First-principles data

r2SCAN with spin–orbit coupling predicts that Sr₃Lu(BO₃)₃ in R3̄, no. 148 has a r²SCAN energy gap with spin-orbit interaction of 5.44 eV.
r2SCAN with spin–orbit coupling predicts that Tl2Zn(SeO4)2·6H2O in P21/c has a r²SCAN energy gap with spin-orbit interaction of 4.36 eV.